crystal  symmetry  system  method  remark  result  measured
HfSiC2  Pmc2_1, orthorhombic  -  HSE  -  theoretical band gap Eg 1.03 eV  -
post-perovskite magnesium metagermanate  -  -  GGA-PBEsol  -  heat of formation -2.12 eV/atom  MgGeO3 (phase not stated): formation enthalpy -1208.3 kJ/mol (298 K)
Ca4Pt4ZnCd  Pmmm  1 + 1 superlattice  r²SCAN  -  crystallographic density Dx 8.589 g/cm^3; average distance from each atom to its closest neighbor 2.787 Å; unit-cell parameter a 4.341 Å; unit-cell edge length b 5.781 Å; cell length c 8.616 Å; avg. distance from Zn to its 4 NNs 2.637 Å  -
Mg2ZnAs2  P3m1, trigonal  -  HSEsol  -  lowest photon energy hν with α ≥ 10 μm⁻¹ 2.327 eV; reflectivity at 589 nm 35.93 %; refractive index at 589 nm 3.984; k (589 nm) 0.181; refractive index at 193 nm 1.230; k (193 nm) 2.654  -
SrYLuH8  Pmmm, orthorhombic  superlattice with a 1 + 1 repeat  PET-OMAD-S (machine-learned potential)  -  heat of formation -0.37 eV/atom  -
ordered In0.5Ga0.5As  P3m1, trigonal  superlattice with a 2 + 2 repeat  GGA-PBEsol  -  cell volume per atom 25.5 Å³/atom  -
Rh8CuNi  P4/mmm, tetragonal  superlattice with a 1 + 1 repeat  MACE-MPA-0 (machine-learned potential)  -  heat of formation 0.03 eV/atom  -
FePtAuCu  I-4m2, tetragonal  -  WC  -  N(E) within ~0.4 eV of EF 0.789 states/eV per atom; electron spin polarization in an energy window around EF -69.49 %; largest single-site spin moment (m_max) 3.170 Bohr magnetons  -
ZrMnGeC  P-6m2, hexagonal  -  PET-OMat-S (machine-learned potential)  -  cell volume per atom 13.8 Å³/atom  -
VIrNiSi3  R3m  -  rMS-RPBEl  doubtful: it includes the strain energy of another functional's geometry  heat of formation -0.43 eV/atom  -
ZnAsP  I2_12_12_1, orthorhombic  -  HSE  doubtful: it includes the strain energy of another functional's geometry  heat of formation -0.18 eV/atom  -
LaPdAlGa  C2/m, monoclinic  superlattice with a 2 + 2 repeat  r²SCAN  -  crystallographic density Dx 6.579 g/cm^3; average distance from each atom to its closest neighbor 2.701 Å; unit-cell parameter a 17.99 Å; unit-cell edge length b 4.422 Å; cell length c 8.680 Å; angle β between the conventional lattice vectors a and c 90.11 deg  -
CaZnP  C2/m, monoclinic  -  r²SCAN  -  lowest photon energy hν with α ≥ 10 μm⁻¹ 2.039 eV; reflectivity at 589 nm 39.30 %; refractive index at 589 nm 4.271; k (589 nm) 0.602; refractive index at 193 nm 1.128; k (193 nm) 1.885  -
MoNi3  Pm-3m  -  GGA-PBEsol  -  magnetic moment 0.44 μB/atom  -
GeSb2Se4  -  ultrathin sheet, parallel bilayer, Se-on-Ge stacking  MS2  doubtful: the k-mesh, or the interpolation on it, may be too coarse  workfunction 5.59 eV  -
ordered Zr2Te0.25Se0.5S0.25  Cm, monoclinic  superlattice with a 1 + 1 repeat  SevenNet-0 (machine-learned potential)  -  Hill shear modulus 29.20 GPa; VRH-averaged elastic modulus E 80.58 GPa; largest normal-mode wavenumber at the simulation cell's Brillouin-zone center 260.8 cm⁻¹; Hill-averaged Poisson ratio 0.380; longitudinal sound velocity vl (polycrystalline) 4.802 km s⁻¹; vt (polycrystal) 2.115 km s⁻¹  -
ZnPd3Cu2  P-3m1, trigonal  -  r²SCAN  -  crystallographic density Dx 10.52 g/cm^3; average distance from each atom to its closest neighbor 2.582 Å; unit-cell parameter a 4.236 Å; cell length c 5.198 Å; avg. distance from Zn to its 8 NNs 2.593 Å  -
Ti2Cu5Ni5  Pmma, orthorhombic  superlattice with a 2 + 2 repeat  r²SCAN+rVV10  -  N(E) within ~0.4 eV of EF 0.546 states/eV per atom  -
GdYRu2Pd2  Pmma, orthorhombic  superlattice with a 2 + 2 repeat  PET-OMat-S (machine-learned potential)  -  bulk modulus 135 GPa  -
BaSrAu2Si2  P-6m2  1 + 1 superlattice  HSE  -  N(E) within ~0.4 eV of EF 0.476 states/eV per atom  -
InGa2P2Sb  Imm2, orthorhombic  -  PET-MAD-S 1.6 (machine-learned potential)  -  heat of formation -0.33 eV/atom  -
BaSrCaMg  Pm  2 + 2 superlattice  MACE-MPA-0 (machine-learned potential)  -  cell volume per atom 44.6 Å³/atom  -
ZrSn  Cmcm  -  MACE-MPA-0 (machine-learned potential)  -  cell volume per atom 23.1 Å³/atom  -
AgPtCu2  P2/c, monoclinic  superlattice with a 4 + 4 repeat  PET-OMat-S (machine-learned potential)  -  cell volume per atom 14.4 Å³/atom  -